First-principles data

CsP3O8 (space group #147) / r2SCAN+rVV10 / bulk modulus: 54 GPa
Sr2TeBr2 (space group #164) / r2SCAN+rVV10 / bulk modulus: 29 GPa
Cd2Nb2O7 (space group Fd-3m) / DFT (r2SCAN) / bulk modulus: 165 GPa
LiNdOTe (space group #129) / r2SCAN+rVV10 / bulk modulus: 62 GPa
CaSc4Au5 (space group P4/mmm) / DFT (r2SCAN) / bulk modulus: 99 GPa
Co3Sn7 (space group #229) / DFT (r2SCAN) / bulk modulus: 104 GPa
ZnPt3O6 (space group #65) / r2SCAN+rVV10 / bulk modulus: 227 GPa
Ni7As (space group Fm-3m) / DFT (r2SCAN) / bulk modulus: 206 GPa